r2SCAN+rVV10 gives PtGeSe(010) grown on NbRuSb(100) a work of interfacial separation of 2.38 J m⁻², a shortest distance across the interface of 2.60 Å and an interface dipole of 1.29 eV.